Calculated properties

r2SCAN predicts that the (100) surface of BaMnP (space group P4/nmm) (9.4 Å film) has a magnetization M of 0.66 μ_B/atom.
r2SCAN+D3(BJ) predicts that a F-on-O substitution (4-fold site) in CaCu₂O₃ (space group Pmmn, #59) (1 in 24) has a DOS within ~0.4 eV of E_F of 0.296 states/eV per atom.
HSE06 gives Ca₄FeMnNiC₅ (space group Cm, #8) (remark: doubtful) a ΔE_f of -0.05 eV/atom.
HSE06 predicts that the neutral Xe interstitial in Sr₃Bi₂ (space group R3̄c, #167) (30-atom cell, Bi-rich) (remark: doubtful: it includes the strain energy of another functional's geometry) has a formation energy E_f of 1.53 eV.
PBEsol predicts that a Sn-on-Ga substitution in La₄Ga₂Al (space group R3̄m, #166) (1 in 8) has a DOS within ~0.4 eV of E_F of 0.907 states/eV per atom.
HSE06 gives a slab model of the (100) surface of La₂ScGe₂ (about 8 Å thick (on the ordered crystal's own axes), with Y for the outermost La) a WF of 2.96 eV.
r2SCAN predicts that the (112̄0) surface of α-Zr₂N₂S (5.4 Å film) has a VBM depth below vacuum of 4.20 eV.
PBEsol+U gives a neutral Fe-on-La antisite defect in La₂FePdO₆ (space group R3̄, #148) (30-atom cell) (remark: not the ground state) a DOS within ~0.4 eV of E_F of 0.169 states/eV per atom, an electron spin polarization in an energy window around E_F of -86.04 %, a M_tot per cell of 17 μB and a maximum spin magnetic moment on a single atom of 4.198 μB.
N12 gives a neutral Ni vacancy defect (10-fold site) in YFe₄Ni₈ (space group C2/m, #12) (26-atom cell) a DOS within ~0.4 eV of E_F of 1.111 states/eV per atom, an electron spin polarization in an energy window around E_F of -53.31 %, a M_tot per cell of 26.41 μB and a maximum spin magnetic moment on a single atom of 2.480 μB.
HSE06 gives NaBa2RuO6 (space group Fm-3m) (remark: doubtful: the run may have ended in a false, metastable or unconverged electronic or spin state) a calculated band gap of 0.00 eV.
HSE06 gives YbCo₂Si₂ (space group Fmmm, #69) a calculated band gap of 0.00 eV.
r2SCAN gives a neutral Hf vacancy (site 3 of 3) in Hf3Ta4NbC8 (space group Cm) (48-atom cell) a DOS within ~0.4 eV of E_F of 0.241 states/eV per atom.